DFT results

amorphous mixed oxide of indium, gallium and zinc in the atomic proportions 4:2:3, In atom (bonded to 5 O at 2.06 to 2.25 Å), pristine, quenched model 6 | r2SCAN meta-GGA (remark: such values missed their lab check, which had only other elements; a learned potential made the glass) | indium-115 quadrupolar coupling C_Q 145 MHz | quadrupolar asymmetry 0.83
4H-silicon carbide (P6_3mc), Mg–H complex (Mg_Si–H_i), 4H polytype, charge -1, Cs symmetry, local vibrational mode: the 3rd highest of 3, a bend or wag of H across its bond to C, in a phonon gap | PBEsol at r²SCAN's lattice (remark: its lab check passed, but had no case like this) | harmonic frequency 706 cm⁻¹
Ta (Im-3m), under a constant hydrostatic pressure of 4 GPa, in tension along [111], other stresses relaxed, stress and strain counted from the hydrostatic state | r2SCAN meta-GGA (remark: the structure may change to another form before the highest stress; past the first instability in r2SCAN) | enthalpy per atom at 22.5% tensile strain relative to zero strain 330.8 meV/atom | enthalpy per atom at 25% tensile strain relative to zero strain 395.3 meV/atom | enthalpy per atom at 27.5% tensile strain relative to zero strain 463.8 meV/atom | enthalpy per atom at 30% tensile strain relative to zero strain 535.6 meV/atom | enthalpy per atom at 32.5% tensile strain relative to zero strain 609.4 meV/atom | enthalpy per atom at 35% tensile strain relative to zero strain 684.3 meV/atom
the reaction NH2* → NH* + H* on Al-terminated RuAl(100) | harmonic transition-state theory on rev-vdW-DF2 (remark: this method missed its lab check on barriers) | decadic logarithm of the forward rate coefficient in s⁻¹ at 200 °C -0.8 | decadic logarithm of the forward rate coefficient in s⁻¹ at 300 °C 1.7 | decadic logarithm of the forward rate coefficient in s⁻¹ at 400 °C 3.4 | log10 of the reverse reaction rate per site in s⁻¹ at unit coverages and 300 °C 6.1